crystal & space group & case & method & remark & result \\
\hline
beta-gallium oxide & - & beryllium substituting for gallium neighboring titanium substituting for gallium & HSE & - & binding energy (positive if they attract) (Be_Ga(0) + Ti_Ga(+1) → Be_Ga–Ti_Ga(+1)) 0.09 eV; binding energy (positive if they attract) (Be_Ga(-1) + Ti_Ga(+1) → Be_Ga–Ti_Ga(0)) 0.62 eV; binding energy (positive if they attract) (Be_Ga(-1) + Ti_Ga(0) → Be_Ga–Ti_Ga(-1)) 0.08 eV \\
monoclinic hafnium oxide & P21/c, #14 & aluminum substituting for hafnium neighboring scandium substituting for hafnium & HSE & - & binding energy (positive if they attract) (Al_Hf(-1) + Sc_Hf(-1) → Al_Hf–Sc_Hf(-2)) -0.10 eV \\
monoclinic zirconia & P21/c, #14 & chlorine substituting for oxygen neighboring hafnium substituting for zirconium & HSE & - & binding energy (positive if they attract) (Fermi level at mid-gap) 0.00 eV; binding energy (positive if they attract) (Fermi level at the conduction band's bottom) 0.00 eV; binding energy (positive if they attract) (between neutral defects) 0.00 eV \\
GaN (gallium nitride) & - & indium substituting for gallium neighboring interstitial fluorine & HSE & In_Ga–F_i(+1) is lower with its parts further apart; In_Ga–F_i can rearrange into a lower defect; the host may rearrange around In_Ga–F_i(+1); F_i can rearrange into a lower defect & binding energy (positive if they attract) (Fermi level at the valence band's top) -0.10 eV \\